DFT results

Formula	Space group	Case	Method	Remark	Energy of substitution [eV]
Cu3AsS4	No. 121	Bi_S, 1 out of 16	mBEEF	doubtful: it includes the strain energy of another functional's geometry	1.6
LiCu2SbSe4	I-42m	Sn substituting for Sb, 1 in 4	PBEsol	-	-0.8
Sn2AsTe	P-3m1	P substituting for Te (site 2 of 2), 1 in 9	N12	doubtful: it includes the strain energy of another functional's geometry	0.7
CdMg2Se2Te	No. 8	Zn_Cd, 1 out of 6	LDA	doubtful: it includes the strain energy of another functional's geometry	0.1
β-MoSi2	P6222	Pb substituting for Si, 1 in 18	SCAN	doubtful: it includes the strain energy of another functional's geometry	3.6
enargite-type Cu3SbS4	-	Hg_Cu (site 1 of 2), 1 out of 12	r2SCAN	-	0.6
NbGe2 (niobium digermanide)	No. 181	W_Nb, 1 out of 9	AM05	doubtful: it includes the strain energy of another functional's geometry	1.4
Al3Fe4B2	No. 123	Sn_Al (next to 2 Al, 4 B and 8 Fe), 1 out of 12	PET-OMat-S (machine-learned potential)	-	3.2
D022 VAl3	I4/mmm	Co substituting for V, 1 in 9	PBEsol	-	0.6
Fe3Mg2P	No. 166	Zn_Fe, 1 out of 12	HSE06	not the ground state; doubtful	-0.8
WTa2Zr2C5	No. 12	Hf_Zr, 1 out of 6	PBEsol	-	-0.1
Zn7S6Te	No. 1	Cl_S (site 5 of 6), 1 out of 12	HSE06	-	2.0
AlLi5S4	No. 11	Mg_Al, 1 out of 4	WC	doubtful: it includes the strain energy of another functional's geometry	1.6
tetragonal diplatinum silicide	-	Bi_Pt, 1 out of 32	r2SCAN+SOC	-	4.6
Ca2Pt3PdAl4	P-4m2	Au substituting for Pt (4-fold site), 1 in 12	r2SCAN-L	doubtful: it includes the strain energy of another functional's geometry	1.1
HfNbTi2O8	Pmm2	F substituting for O (site 8 of 8), 1 in 16	HSE06	-	0.1